We ran HSE06 on r2SCAN geometries on an O atom (bonded to 1 In, 1 Ga and 1 Zn; 2.97 Å from the defect) at an O vacancy holding two H (charge 0; as two H on metals; the missing O was bonded to 1 In, 1 Ga and 2 Zn; nearest metals In at 2.1 Å, Zn at 2.1 Å, Zn at 2.1 Å, Ga at 2.5 Å and Zn at 3.4 Å) in amorphous mixed oxide of indium, gallium and zinc in the atomic proportions 1:1:2 (remark: such values missed their lab check; a learned potential made the glass) and found that its quadrupole coupling C_Q of ¹⁷O is 6.23 MHz.